crystal	theory	remark	barrier height from the adsorbed reactant to the transition state [eV]
the reaction CH3N* → CH2N* + H* on Ru(10-15)	RPBE//rev-vdW-DF2	-	0.75
reaction MoCp(CO)(NO)* → MoCp(NO)* + CO* on Mo(321)	optB88-vdW//rev-vdW-DF2	the same calculation in rev-vdW-DF2 missed its lab check; the barrier may be far too high, as the path may not begin at the reactant's lowest pose; only an estimate, as no saddle converged	0.48